Ba3LaBi3 (R3c), spin polarisation off by DFT-PBE -> formation energy -1.0 eV per atom
yavapaiite-type BaMo(PO4)2 by DFT-r2SCAN -> formation energy -2.6 eV per atom
TlIF4 (P4/m) by vdW-DF-cx -> formation energy -1.6 eV per atom
Pr4Ir6Ge10H (P1), no spin by DFT-r2SCAN -> formation energy -0.8 eV per atom